Calculated properties

Within r2SCAN, the Ru-Cu compound RuCu8 [I4/mmm] is found to have a ρ of 9.563 g cm⁻³, an average nearest-neighbor distance of 2.520 angstrom, an a of 7.644 angstrom, a lattice parameter c of 3.622 angstrom and an average Ru-site bond length (12 nearest neighbors) of 2.572 angstrom.

Within r2SCAN, Cs2NaTaSe4 [I-42m] is found to have a ρ of 4.579 g cm⁻³, an average nearest-neighbor distance of 2.781 angstrom, an a of 8.754 angstrom, a lattice parameter c of 7.436 angstrom and an average Ta-site bond length (4 nearest neighbors) of 2.410 angstrom.

CaHfSb (calcium hafnium antimonide) [P4/nmm] was studied in r2SCAN, where its ρ equals 7.199 g cm⁻³, its average nearest-neighbor distance equals 3.083 angstrom, its a equals 4.343 angstrom, its lattice parameter c equals 8.322 angstrom and its average Hf-site bond length (8 nearest neighbors) equals 3.060 angstrom.

Within r2SCAN, the Pd-Pt-Ni compound PdPtNi8 [P4/m] is found to have a ρ of 11.08 g cm⁻³, an average nearest-neighbor distance of 2.473 angstrom, an a of 5.676 angstrom, a lattice parameter c of 3.586 angstrom, an average distance d_avg from Pt to the 12 nearest atoms of 2.549 angstrom and an average distance d_avg from Pd to the 12 nearest atoms of 2.554 angstrom.